Calculated properties

According to G0W0@ωB97X-D3(BJ)//ωB97X-D3(BJ), gaseous SbCl3(thf) (name: trichloro(tetrahydrofuran)antimony) (remark: not checked against measurements) has a binding energy of occupied level 14 (counted from the highest, with levels of like energy grouped) of 15.1 eV, a binding energy of occupied level 15 (counted from the highest, with levels of like energy grouped) of 16.1 eV, a binding energy of occupied level 16 (counted from the highest, with levels of like energy grouped) of 17.1 eV, a binding energy of occupied level 17 (counted from the highest, with levels of like energy grouped) of 17.5 eV, a binding energy of occupied level 18 (counted from the highest, with levels of like energy grouped) of 18.1 eV and a binding energy of occupied level 19 (counted from the highest, with levels of like energy grouped) of 20.1 eV. At the r²SCAN level, a carbon self-interstitial adjacent to substitutional vanadium on the silicon site in 4H-SiC (4H polytype, charge +1, C3v symmetry, local vibrational mode: the only one, mainly a stretch of C-C) (remark: the ground state's spin is unsure) shows a share of the mode's kinetic energy (on the defect's C) of 0.60, a share of the mode's kinetic energy (on a C 1.32 Å from the defect's C) of 0.39 and an angle of the motion from the c axis (for the defect's C) of 0 degrees. At the rev-vdW-DF2 level, H₂O on O/Ir(211) at an O precoverage of 9.1 atoms/nm² (simulation cell of 1.09 nm² in the surface plane) (remark: the layer has a lower arrangement that the search missed; the search may have missed a lower arrangement of the layer) shows a net Bader charge on the adsorbate of 0.13 e, a work function change on adsorption of -0.39 eV and a highest harmonic wavenumber of the adsorbate of 3627 cm-1. According to RPBE//r2SCAN+rVV10, the reaction O-H* + In(acac)3 → O-In(acac)2* + Hacac (first ligand exchange) on OH-terminated α-cristobalite SiO₂(101) with 4.9 OH nm⁻² as single silanols (periodic cell with a 1.63 nm² cross section) (remark: not checked against measurements) has an adsorption energy before reaction (negative if bound) of 0.01 eV, a reaction energy (from the separated reactants to the separated products) of 0.48 eV, a reaction energy (from the separated reactants to the separated products, at the best site found) of 0.36 eV, a reaction energy (from the separated reactants to the adsorbed products, before desorption) of 0.90 eV and a desorption energy of the gaseous product of -0.42 eV. According to r2SCAN+rVV10, a Si atom (bonded to 2 H and 2 N) of intact adsorbed SiH2(NEt2)2 on OH-terminated amorphous Al₂O₃ (7.2 OH nm⁻²) (surface coverage 0.45 nm⁻²) (remark: one small patch, and a learned potential made the glass; the surface is metastable, as it has a lower form) has a shortest bond length Si-H of 1.47 Å, a longest bond length Si-H of 1.48 Å, a shortest bond length Si-N of 1.71 Å, a longest bond length Si-N of 1.82 Å and a height above the adsorbate-free surface's top heavy atom of 0.2 Å. According to HSE, diffusion of interstitial tantalum in InP (path: the lowest for long-range travel, charge +4) (remark: the same calculation in r2SCAN missed its lab check) has a migration volume (positive if pressure raises the barrier) of 4.7 Å³, a slope of the migration barrier with tensile biaxial strain in the (001) plane of -19 meV/%, a slope of the migration barrier with tensile strain under uniaxial stress along [110] (minimum over orientations) of -18 meV/% and a slope of the migration barrier with tensile strain under uniaxial stress along [110] (maximum over orientations) of -1 meV/%. At the RPBE on rescaled r2SCAN geometries level, a free-standing (0001) slab, 2.23 nm thick, of hexagonal Re in No. 194 (thickness of 10 atomic planes) (remark: not checked against measurements) shows an excess energy over the bulk crystal (0 K) of 0.202 eV/atom and an excess energy per nominal surface area (0 K) of 2.42 J/m². According to ωB97M-V/SMD//B3LYP-D4, the aqueous HO₂⁻ oxidation of Si-C in Si(OH)F₂-CH₃, a cluster model for low-k organosilicate glass (3 more waters included explicitly, 1 mol dm⁻³ etchant, oxidation proceeds stepwise) (remark: this method missed its lab check) has an electronic energy of the reactant complex relative to the separated reactants of -79.6 kJ/mol, an electronic energy of the first transition state relative to the separated reactants (Si-O forms) of -36.4 kJ/mol, an electronic energy of the intermediate relative to the separated reactants (adduct) of -78.5 kJ/mol and an electronic energy of the product complex relative to the separated reactants of -441.2 kJ/mol. According to r2SCAN+rVV10 on rev-vdW-DF2 geometries, an ordered monolayer of the phosphonic acid C18H39O3P (R-PO(OH)2 → RPO3H* + H*, R = octadecyl, H* on a surface anion) on bare RuO₂(110) surface (molecules packed at 3.4 per nm², 2 to a cell) (remark: not checked against measurements; r2SCAN+rVV10's magnetism here may be an artefact; a proton has passed between the heads, so the equation gives their average form; without spin, though the layer may be magnetic) has a reaction energy per molecule (from the uncoated surface and the gas, negative if favourable) of -4.72 eV. According to r2SCAN+rVV10, a 6-layer stack of BN in Ab Bc Ca Ab Bc Ab stacking (sites lettered from the bottom, anions in capitals) (remark: not checked against measurements) has a mean electrostatic potential at layer 5's atoms minus layer 4's (from the bottom) of 118.1 mV, an electron transfer upward from layer 4 to layer 5 of -3.22 ×10¹² cm⁻², a mean electrostatic potential at layer 6's atoms minus layer 5's (from the bottom) of -139.1 mV and an electron transfer upward from layer 5 to layer 6 of 3.29 ×10¹² cm⁻². According to PBEsol ΔSCF on HSE06 geometries, a Si atom (bonded to 1 O at 1.66 Å and 3 Si at 2.35 to 2.39 Å; 5.2 Å from the defect's centre; 1.0 Å into the Si from the interface) at interstitial H (charge -1; 1.3 Å into the amorphous SiO2 from the interface) in a stack of SiO2 on Si(110) (remark: atoms' shifts narrowly missed their lab check; one small model of the interface; the frozen core made Si's shifts 12% too large in test molecules) has a core-level Si 2p binding-energy shift (relative to the same atom without the defect) of -0.19 eV, an initial-state part of the Si 2p shift (relative to the same atom without the defect) of -0.18 eV and a final-state (screening) part of the Si 2p shift (relative to the same atom without the defect) of -0.01 eV. At the r2SCAN ΔSCF level, the sulfur-barium pair (S_O–Ba_Hf) in monoclinic HfO₂ in No. 14 (charge -2, on the O site with 3 Hf at 2.04 to 2.14 Å, atom: Ba with 6 O at 2.37 to 2.67 Å and 1 S at 2.87 Å, part of the defect) (remark: such values missed their lab check, which had only other elements) shows a core-level Ba 3d binding-energy shift (relative to Ba on Hf's site at charge -2) of 0.08 eV, an initial-state part of the Ba 3d shift (relative to Ba on Hf's site at charge -2) of 0.17 eV and a final-state (screening) part of the Ba 3d shift (relative to Ba on Hf's site at charge -2) of -0.09 eV. According to r²SCAN, N on O's site in MgO in Fm-3m (net spin 2 μB at charge +1 and 1 μB at charge 0) (remark: this method missed its lab check) has a transition level above valence band (+1/0) of 0.43 eV and a transition level below conduction band (+1/0) of 5.26 eV. According to r²SCAN, In₂O₃ (cubic, Ia-3) with 6.25% Ce occupancy of the In sublattice (1.9×10²¹ cm⁻³) (neutral dopants in a periodic supercell, site with 6 O neighbours, lattice fixed at the undoped host's r2SCAN values, site symmetry 2) (remark: not checked against measurements; another form is close in energy, and other methods may prefer it) has a mean linear lattice strain if the cell were freed of 0.712 %, a linear lattice strain per dopant density of 3.73 Å³ and a calculated change in the band gap from the dopants' lattice strain alone of -0.121 eV. According to ωB97M-V/SMD//B3LYP-D4, water attack on cluster-modeled Y₂O₃ (Y(OH)F(H₂O)-OY(OH)₂(H₂O)) with Y-O bond rupture in aqueous solution (+3 explicit H2O, pure H2O, hydrolysis) (remark: this method missed its lab check; the change with temperature is unreliable; the metal has fewer neighbors than in many solids, so may react far more easily than its film; the metal may hold too few waters; ωB97M-V's barriers on metals are below measured ones; forms with a further bridge, which can be much lower, were left out) has a Gibbs energy barrier at 80 °C (largest rise from the reactants or any minimum reached first) of 38.4 kJ/mol, a log10 of the Eyring rate per bond in s⁻¹ (80 °C, in pure water) of 7.2, a Gibbs energy barrier at 160 °C (largest rise from the reactants or any minimum reached first) of 40.9 kJ/mol and a log10 of the Eyring rate per bond in s⁻¹ (160 °C, in pure water) of 8.0. According to GGA-PBEsol, Mo diffusion along the coincidence interface of Cu(111) with β-Si₃N₄(0001) (domain-matched at 9:1 surface unit cells, 0° twist, Si₃N₄ carrying strains of -0.3% and -0.3%) (remark: the same calculation in r2SCAN missed its lab check; an idealized interface) has a segregation energy from its most stable site in bulk Cu (negative if bound) of -0.47 eV. According to r2SCAN+rVV10, the reaction C2H5* + H* → C2H6(g) (recombinative desorption) at two bonded surface atoms (Ga-C2H5 and As-H) on otherwise clean GaAs(110) (1.35 nm² cell) has a Bader charge of the reacting As atom at the transition state of -0.56 e, a Bader charge of the reacting Ga atom at the transition state of 0.85 e, a Bader charge of the reacting H atom at the transition state of -0.02 e and a Bader charge of the reacting C atom at the transition state of -0.34 e. According to ωB97X-D3(BJ), gaseous MoO(BCl2O)(acac)2Cl (acac: acetylacetonate) has a dipole moment of 9.89 D. According to HSE06-D3(BJ)//r2SCAN+rVV10 with a ωB97M-V cluster correction, the etch step (*Ge)2(*GeH)Ge(OH) + H2O(g) → (*Ge)(*GeH)Ge(OH)2 + *GeH (H2O breaking the Ge-Ge back bond) on (2×1)-reconstructed Ge(100) surface with one OH/H pair on every dimer and all OH on the same side of the row (Ge with initial-state bonds to O at 1.80 Å and to Ge at 2.44, 2.45 and 2.52 Å, 2.45 Å bond cleaving, in a 1.28 nm² cell) (remark: r2SCAN+rVV10 missed its lab check on barriers) has an activation barrier (from the adsorbed state) of 1.83 eV, a transition-state energy (relative to the separated reactants) of 1.19 eV and a reverse barrier of 0.91 eV. At the r2SCAN on PBEsol geometries level, randomly distributed Pd_Ta substitutional defects in cubic Ta in No. 229 (3.0 defects per 100 lattice sites) shows a rough share of the projected density of states at the Fermi level (on Ta) of 99 % and a rough share of the projected density of states at the Fermi level (on Pd) of 1 %. According to TASK, an O vacancy near the interface of orthorhombic Hf₀.₅Zr₀.₅O₂(100) on amorphous Al₂O₃ (3-coordinated site (all Al) in amorphous Al₂O₃, 2.9 Å away from interface 2) (remark: one site in one model; one charge is only metastable; the glass itself may hold the carrier; a lower structure may be missing; the same calculation in HSE06 missed its lab check) has a transition level above valence band of orthorhombic Hf0.5Zr0.5O2 (+2/+1) of 5.81 eV. At the r²SCAN level, chlorine interstitial (Cl_i) in a-InGaZnO₄ quenched at a rate of 270 K/ps (charge -1, as a chloride ion, with Cl bonded to In at 2.53 Å, In at 2.71 Å) (remark: a learned potential made the glass) shows a highest harmonic wavenumber of the defect's atoms, with the host held of 231 cm-1 and a Bader charge of that Cl of -0.66 e. According to PBEsol on r2SCAN geometries, diffusion of interstitial antimony in tetragonal MoSi₂ in No. 139 (remark: not checked against measurements; may not be converged with the cell's size) has a solution energy at the highest saddle (against bulk Sb) of 10.26 eV. According to r²SCAN, vacancy-mediated hafnium diffusion in cubic Al₃Sc in No. 221 (starting from Hf_Al + V_Al, lowest-energy pair with Hf moved to the Sc site) (remark: not checked against measurements; an upper bound; activation energies built on it missed their lab check) has a migration barrier (in all three dimensions) of 1.45 eV and a top of the highest hop in which the guest moves (above the lowest guest-vacancy pair) of 0.87 eV. According to HSE, substitutional copper on the aluminum site in cubic ordered Ga₀.₇₅Al₀.₂₅P in No. 215 (alloy with ordered site occupancies) (remark: less sure for a partly filled d or f shell; this method missed its lab check) has a transition level above valence band (0/-1) of 0.49 eV, a transition level below conduction band (0/-1) of 1.79 eV, a transition level above valence band (-1/-2) of 1.01 eV and a transition level below conduction band (-1/-2) of 1.28 eV. At the HISS level, a near-interface H_i at the Al₀.₂₅Ga₀.₇₅N(0001)/Al₂O₃ interface (depth 2.1 Å in amorphous Al₂O₃ from interface 2 (N-polar (000-1) Al₀.₂₅Ga₀.₇₅N/a-Al₂O₃), q = +1: bonded to 1 O, q = -1: bonded to 2 Al) (remark: one site in one model; a metastable level in HSE06; its depth differs with its charge; the same calculation in HSE06 missed its lab check) shows a transition level above valence band of Al0.25Ga0.75N (0/-1) of 1.72 eV. At the LAK on r2SCAN geometries level, a Zn atom (bonded to 4 O; 3.48 Å from the defect) at an O vacancy with one H 2.8 Å away (charge -1; as H on metal; the missing O was bonded to 2 Ga and 1 Zn; the metals nearest to the vacant site are Ga at 1.5 Å, Zn at 1.9 Å, Ga at 2.1 Å, Zn at 3.3 Å and Ga at 3.4 Å) in amorphous ternary oxide containing gallium and zinc in a mole ratio of 1 to 1 (remark: such values missed their lab check; a learned potential made the glass; metals trap two of the electrons) shows a quadrupole coupling C_Q of ⁶⁷Zn of 24.9 MHz. At the rev-vdW-DF2//r2SCAN+rVV10 level, the reaction Zr(PMe3)* + 4 F* → Zr vacancy + ZrF4(PMe3)(g) at a top Zr atom (originally bonded to 6 F) on amorphous ZrF4 (1.39 nm² cell) (remark: not checked against measurements; one site of one small amorphous model) shows a desorption energy of the etch product of 2.89 eV. At the r2SCAN+rVV10 level, a single Cr adatom on the Pt(111) surface (remark: this method missed its lab check on metal adatoms; the program warned about an electronic state) shows an adsorption energy from the free atom (negative if bound) of -3.664 eV. According to r²SCAN, the hydrogen-gallium pair (Hᵢ–Ga_Sn) in cassiterite (SnO₂) (charge 0, Cs symmetry, local vibrational mode: the 3rd highest of 4, a bend or wag of H across its bond to O) has an isotope shift of the harmonic wavenumber (¹⁸O in place of ¹⁶O at an O 0.98 Å from the defect's H) of -4.6 cm-1. According to HSE, V_O+N near the SiO₂/4H-SiC polar-face interfaces (in a-SiO₂ 0.9 Å from interface 1, the Si-face 4H-SiC(0001)/a-SiO₂ interface) (remark: one site in one model; one charge is only metastable; its rebonding leaves an atom further out short of a bond; this method missed its lab check) has a transition level above valence band of 4H-SiC (+2/+1) of -0.31 eV and a transition level above valence band of 4H-SiC (+1/0) of -0.04 eV. According to HSE, silicon in an interstitial position in α-SnO in No. 129 has a distance from the Si atom to its nearest neighbour, O (charge +2) of 1.74 Å.